DFT results

Within GGA-PBE, B1 LiF is found to have an average ε_∞ of 2.050, a polarization-averaged long-wavelength refractive index of 1.432 and a double refraction (n_e − n_o) of 0.000. When it is measured, the electronic permittivity is 1.9 (from n squared) and the refractive index is 1.445 (single crystal, at 193.5 nm). Within GGA-PBEsol, InGa₂Al₃P₆ in Cm is found to have an average ε_∞ of 9.514 and a polarization-averaged long-wavelength refractive index of 3.084. Within GGA-PBE, SiGeC₄N₈ in P4̄3m is found to have an average ε_∞ of 2.512, a polarization-averaged long-wavelength refractive index of 1.585 and a double refraction (n_e − n_o) of 0.000. RbNa₂BO₃ in Pmmn was studied in GGA-PBE, where its average ε_∞ equals 2.602 and its polarization-averaged long-wavelength refractive index equals 1.613.